Calculated properties

formula, space group, case, method, calculated energy gap [eV]
TaCuSi, P63/mmc, on the lattice of HfCuSi, HSE, 0.00